First-principles data

Ag₂NiSn [Pmn2₁, #31] ((010) plane strained biaxially by -1.6%) was studied in PBEsol, where its lattice constant a equals 4.484 Å, its lattice constant b equals 4.948 Å, its lattice constant c equals 5.768 Å, its density equals 10.20 g/cm³, its mean distance to the nearest neighbour equals 2.738 Å and its shortest distance from Ag to its first shell of neighbours equals 2.754 Å. Within r2SCAN, Cu₂Ag₃Sn [Amm2, #38] (pressurized to 1.5 GPa) is found to have a lattice constant a of 4.549 Å, a lattice constant b of 3.006 Å, a lattice constant c of 14.33 Å, a density of 9.653 g/cm³, a mean distance to the nearest neighbour of 2.656 Å and a mean distance from the Ag site to its first shell of neighbours of 2.867 Å.